Computed values

Si$_{4}$O$_{5}$N$_{2}$ with an amorphous structure, one H2O molecule, at the diffusion bottleneck of one model cell, within a ring of 6 silicon, 3 nitrogen and 3 oxygen atoms, centred 1.77 Å from the nearest atom of the undistorted glass, with a closest contact of 1.87 Å between H and N
functional: r²SCAN+rVV10
remark: not checked against measurements; a learned potential made the glass; for the intact gas, which may also react with the glass
barrier to permeation (highest point of the easiest path through the glass, relative to the free gas): 0.42 eV
barrier to diffusion (highest point of the easiest path through the glass, relative to the lowest site): 1.01 eV
zero-point correction to the barrier to permeation: 0.12 eV

free-standing (01$\bar{1}$2)-cut membrane of corundum-structured Al$_{2}$O$_{3}$ (R$\bar{3}$c) comprising 8 cationic layers, planes indexed using lattice constants 4.8, 4.8, 13.0 Å, after adsorption of 3 H$_{2}$O on each face of the 24 Å² cell
functional: LDA on r²SCAN+rVV10 geometries
remark: not checked against measurements
energy relative to the bulk α (corundum, R-3c) phase and free H2O at 0 K: -244.0 meV per cation

amorphous indium gallium zinc oxide (In:Ga:Zn = 2:1:2 in atomic ratio) with interstitial hydrogen, total charge -1, r(H–Ga) = 1.75 Å, r(H–In) = 1.77 Å, r(H···O) = 2.40 Å to the nearest O
functional: DFT (r2SCAN)
remark: a learned potential made the glass; this method's wavenumbers just missed their lab check
highest harmonic wavenumber of H: 1813 cm-1
Bader charge of H: -0.42 e

surface-bound HF on silicon-terminated tetragonal MoSi$_{2}$(112)
functional: detailed balance with unit sticking on RPBE//rev-vdW-DF2
remark: the same calculation in rev-vdW-DF2 missed its lab check on binding energies
log10 of the desorption rate constant in s⁻¹ (200 °C): 13.2
log10 of the desorption rate constant in s⁻¹ (300 °C): 13.2
log10 of the desorption rate constant in s⁻¹ (400 °C): 13.2